Calculated properties

r2SCAN gives V6Mo3Cr (space group P2_1/m, monoclinic) a shear modulus μ of 58.4 GPa, a Young's modulus E of 157 GPa, a Poisson coefficient of 0.34, a ρ_calc of 7.75 g/cm^3, an inverse volume compressibility of 164 GPa and a universal anisotropy factor A_U of 1.4.
r2SCAN predicts that EuBS3O12 (space group C2/c, monoclinic) has a stiffness coefficient c46 of -7.2 GPa.